Compound, Symmetry, Theory, Remark, Heat of formation [eV/atom]
CdCs2Te2, Ibam, PBEsol, -, -0.89
Ni12CoMn3, P4/mmm, SevenNet-0 (machine-learned potential), -, -0.04
TaNi2MgO6, R3, r2SCAN-L, doubtful: it includes the strain energy of another functional's geometry, -2.10
AlNi5Se2, I4/mmm, r2SCAN+rVV10, -, -0.43
In5Cu2, C2/m, r2SCAN, doubtful: it includes the strain energy of another functional's geometry, 0.11
CaTiCl5, C2/c, SevenNet-0 (machine-learned potential), -, -1.97
ZnRuSr2O6, C2/m, r2SCAN, -, -2.11
Zr3TiC2Pb2, P3m1, r2SCAN, -, -0.79
NaCs2P, P63/mmc, SevenNet-0 (machine-learned potential), -, -0.21
C12H8N2Se4, P-1, mBEEF, doubtful: it includes the strain energy of another functional's geometry, 0.13
CrMg3O6, R3, RPA@r2SCAN, -, -2.35
Ca2GeS3, C2/c, PBEsol, -, -1.53
LaPdAuSn2, P4/nmm, HSE06, doubtful: it includes the strain energy of another functional's geometry, -0.86
C9H7As3, P-1, r2SCAN+D3(BJ), -, 0.35
Ga2Nb4BC, P-31m, PET-OMAD-S (machine-learned potential), -, -0.56
In4PbBaO8, Pm, r2SCAN, -, -1.78